Simulation summary

[PBE] intermetallic CoNiCu2 [No. 10], (1,1) superlattice: mean distance from Co to its 12 nearest neighbours = 2.512 Å, mean distance from Ni to its 12 nearest neighbours = 2.511 Å
[PBE] FeCoPt2Pd2Ni2 [Pmmm], 1 + 1 superlattice: mean distance from Co to its 12 nearest neighbours = 2.674 Å